DFT results

formula	space group	system	functional	mean Bader charge on 4 Ge atoms at 2.4 Å from the defect centre [e]	mean Bader charge on 11 Ge atoms at 4.0 Å from the defect centre [e]
diamond-cubic Ge	Fd-3m	Ga on a lattice site (GaGe), defect charge -1, lattice constants taken from experiment	r2SCAN	-0.09	0.00